First-principles data

formula	space group	system	observed	method	remark	result
In₂Al₄P₃As₃	P3m1, #156	in the unit cell of Ga₂Al₄P₃As₃	-	DFT (r2SCAN)	-	static dielectric constant ε_0 10
InAlGaP₃	Cc, #9	-	-	DFT (r2SCAN)	-	mean high-frequency relative permittivity 8.733; static refractive index n(0) averaged over directions 2.955
SrAuCuGe₂	I-4m2, #119	(001) biaxial strain, ε = +1.5%	-	PET-OMat-S (machine-learned potential)	-	average volume per atom 21 Å3/atom
Ba3Au2Hg2As4	P-3m1	-	-	hybrid DFT (HSE06)	-	calculated bandgap 0.0 eV
Ag₂Sb	C2/c, #15	-	-	DFT-PBEsol	-	average volume per atom 20 Å3/atom
MgHgS₂	R-3m, #166	(0001) biaxial strain, ε = -0.5%	-	DFT-PBEsol	-	static dielectric constant ε_0 9
VGaF₆	R-3, #148	-	-	DFT (r2SCAN)	-	average volume per atom 12 Å3/atom
Fe₃S₄	Fd-3m, #227	under 5 GPa pressure	-	DFT-PBEsol	doubtful	lowest zone-center optical phonon frequency (negative if imaginary) -89.86 cm⁻¹
Ce₂O₂Te	P-3m1, #164	-	-	LDA+U	-	largest atomic spin magnetic moment 0.905 μB
LaTaO4	Cmc21	-1.5% biaxial strain in the (100) plane	-	DD-RSH-CAM	-	calculated bandgap 6.0 eV
Lu₁₀CuAu	I4/mmm, #139	under uniaxial strain of +2.4% in the [001] direction, other dimensions fixed	-	SOGGA	-	N(E) within ~0.4 eV of E_F 1.257 states/eV per atom; E_strain 2.926 meV atom⁻¹; uniaxial stress (tension positive) 1.896 GPa
Sn₃Se₄TeS	Cm, #8	in the unit cell of Pt₃Se₄TeS	-	r2SCAN+rVV10	without LO-TO splitting	top zone-centre optical mode 303 cm⁻¹
NbRuCu4	F-43m	-	-	SevenNet-0 (machine-learned potential)	-	lowest zone-center optical phonon frequency (negative if imaginary) 68.04 cm⁻¹
NbVMo4	Cmmm	-	-	SevenNet-l3i5 (machine-learned potential)	-	average volume per atom 16 Å3/atom
AgZn₃InSe₅	P1, #1	-	-	MACE-MPA-0 (machine-learned potential)	-	shear modulus (VRH average) 18.41 GPa; E_Hill 49.16 GPa; Poisson's ratio (Voigt–Reuss–Hill average) 0.335; polycrystalline longitudinal sound velocity 3.763 km s⁻¹; S-wave velocity of the polycrystalline material 1.874 km s⁻¹; Debye temperature from elastic wave velocities 211.9 K
TaRu2RhAl2	P4mm	-	-	WC	-	formation energy per atom -0.7 eV atom⁻¹
NaLiGa2S4	I-4	-	-	DFT-PBEsol	-	reciprocal of the direction-averaged inverse hole effective mass 0.677 m₀; shear modulus (VRH average) 15.04 GPa; E_Hill 40.22 GPa; elastic stiffness coefficient c11 71.13 GPa; elastic stiffness coefficient c12 29.34 GPa
CdZn₄Se₄Te	R3m, #160	under 2 GPa pressure	-	CHGNet 0.3.0 (machine-learned potential)	without LO-TO splitting	top zone-centre optical mode 190 cm⁻¹
PdAu₂Sn₄	R-3m, #166	under uniaxial strain of +3% in the [0001] direction, other dimensions fixed	-	PET-MAD-S 1.6 (machine-learned potential)	-	lowest zone-center optical phonon frequency (negative if imaginary) 25.56 cm⁻¹
PtAgCu6	P4/mmm	-	-	r2SCAN+rVV10	-	N(E) within ~0.2 eV of E_F 0.251 states/eV per atom
In₄Bi₃N	P-43m, #215	-	-	DFT-PBEsol	-	N(E) within ~0.4 eV of E_F 0.496 states/eV per atom; frequency of the highest optical mode at Γ in the computed cell 391.2 cm⁻¹
SrGe₂Te₃	P-3m1, #164	-	-	rev-vdW-DF2	-	m_e* 0.13 m₀
chalcopyrite AgGaS₂	-	under uniaxial strain of +2.4% in the [110] direction, other dimensions fixed	unstrained AgGaS2 (chalcopyrite, I-42d): band gap 2.73 eV (300 K)	TASK	-	calculated minimum direct band gap 2.308 eV
Rh₅Cu	P4/mmm, #123	under 16 GPa pressure	-	vdW-DF2	-	calculated bandgap 0.0 eV
La4Sb3As	Pm-3m	-	-	SCAN	doubtful: it includes the strain energy of another functional's geometry	formation energy per atom -1.5 eV atom⁻¹
RbIrS2	R3m	-	-	DFT (LDA)	-	average volume per atom 20 Å3/atom
TiAgIn	P6₃/mmc, #194	-	-	DFT (LDA)	-	N(E) within ~0.2 eV of E_F 0.921 states/eV per atom
TaPt2S3TeSe2	Cm	-	-	HSE06+D3(BJ)	-	average volume per atom 20 Å3/atom
Li₃YAs₂	P-3m1, #164	-	-	hybrid DFT (HSE06)	-	elastic stiffness coefficient c13 21.51 GPa; elastic stiffness coefficient c33 126.4 GPa; elastic stiffness coefficient c44 49.92 GPa; Poisson's ratio (Voigt–Reuss–Hill average) 0.171; polycrystalline longitudinal sound velocity 5.494 km s⁻¹; S-wave velocity of the polycrystalline material 3.460 km s⁻¹
InGa₄Sb₅	R3m, #160	-	-	DFT-PBEsol	-	average volume per atom 30 Å3/atom
BaCu₂O₂	I4₁/amd, #141	[100], [001] shear strain component = +3%	-	PET-OMat-S (machine-learned potential)	-	lowest zone-center optical phonon frequency (negative if imaginary) 46.63 cm⁻¹
Sr₂CuI₆	C2/m, #12	-	-	rVV10	without LO-TO splitting	top zone-centre optical mode 205 cm⁻¹